Computed values

1. C2IrU2 (I4/mmm): r2SCAN meta-GGA real part of the dielectric function at 633 nm 2.6, imaginary permittivity ε″ at 633 nm 21